compound, space group, case, theory, result
LiNiCoO4, "Imma, no. 74", -, r2SCAN, K0 167 GPa
Sc2Te, "Pnma, no. 62", -, r2SCAN, K0 73 GPa
Fe5Pt, "Cmmm, no. 65", (100) face, r2SCAN, workfunction 4.83 eV
cuspidine-type Gd4Ga2O9, -, "ion: Cu, by: interstitial, directions: 1", "a search for hops corrected in HSE06 (with a learned potential, which alone relaxed some or all structures)", HSE06-calculated migration energy Em of Cu_i along the easiest route 0.75 eV